Computed values

| crystal | space group | system | theory | electron affinity (EA) [eV] |
|---|---|---|---|---|
| Ba$_{2}$MgP$_{2}$ | Cmc2$_{1}$ | (100) facet, 6.6 Å thick | hybrid DFT (HSE06) | 2.73 |
| MoO$_{4}$Zr | I4$_{1}$/amd | (110) facet, 5.3 Å thick | DFT (r2SCAN) | 3.05 |
| SrAu2SnSe4 | I222 | (010) surface, 11.8 Å film | DFT (LDA) | 4.57 |
| Ca$_{2}$MnO$_{4}$ | Pbam | (010) facet, 13.9 Å thick | DFT (r2SCAN) | 2.88 |